DFT results

At the MACE-MPA-0 (machine-learned potential) level, the CdSb (0 1 0) surface (Pbca, orthorhombic) (8.4 Å film) shows an E_surf of 0.3 J/m².

At the GGA-PBE level, the NaGeNO (1 0 0) surface (Pca2_1, orthorhombic) (11.2 Å film) (remark: doubtful: it includes the strain energy of another functional's geometry) shows an E_surf of 1.0 J/m².

According to r2SCAN+rVV10, the MgNi (1 1 0) surface (Pm-3m, cubic) (10.6 Å film) (remark: doubtful: it includes the strain energy of another functional's geometry) has an E_surf of 1.5 J/m².

At the GGA-PBE level, the (11-20) surface of MgZnO2 (P-6m2) (3.5 Å film) shows an E_surf of 1.0 J/m².

At the GGA-PBE level, the LaNO4 (1 1 0) surface (I4_1/amd, tetragonal) (7.5 Å film) shows an E_surf of 0.5 J/m².

At the AM05 level, the MoWSi4 (1 1 0) surface (C2/m, monoclinic) (8.9 Å film) (remark: doubtful: it includes the strain energy of another functional's geometry) shows an E_surf of 2.6 J/m².

According to GGA-PBEsol, the AlZr2N3 (0 0 1) surface (I4/mmm, tetragonal) (20.0 Å film) has an E_surf of 1.8 J/m².

At the GGA-PBEsol level, the (010) surface of AuCuSn2 (Pnnm) (10.9 Å film) shows an E_surf of 0.8 J/m².